First-principles data

Formula, Functional, Band offset VBM(CuInS2) − VBM(Si3N4) [eV], Band offset CBM(CuInS2) − CBM(Si3N4) [eV]
trigonal Si3N4(10-10) with a CuInS2(110) overlayer, r2SCAN+rVV10 with HSE06 band edges, 1.68, -3.27